α-gallium mononitride, complex formed by a scandium-on-gallium substitution and a vacant nitrogen site, charge +2, spin 1/2, about Cs symmetry, nucleus: Ga with 3 N at 1.88 to 1.89 Å, 3.35 Å from the atom with the most spin / r2SCAN on HSE06 geometries (remark: the isotropic part lacks core polarization; in a test radical the isotropic part was over 25% off the all-electron value) / ⁶⁹Ga isotropic hyperfine coupling -34.6 MHz / anisotropic part (A∥ − a_iso)/2 of the ⁶⁹Ga hyperfine interaction 19.2 MHz